hexagonal close-packed V by DFT (PBE) -> DOS within ~0.2 eV of E$_{F}$ 1.779 states/eV per atom
Sn$_{2}$CuIn (Pmma, No. 51) by DFT (PBEsol) -> DOS within ~0.2 eV of E$_{F}$ 0.406 states/eV per atom
TaTiSr$_{2}$O$_{6}$ (P4/mmm, No. 123), +3% uniaxial strain parallel to [100] by r2SCAN meta-GGA -> DOS within ~0.2 eV of E$_{F}$ 0.219 states/eV per atom
ZrSiCSn (Pmm2, No. 25) by DFT (PBE) -> DOS within ~0.2 eV of E$_{F}$ 0.695 states/eV per atom, average band velocity magnitude at E$_{F}$ 3.360 10⁵ m/s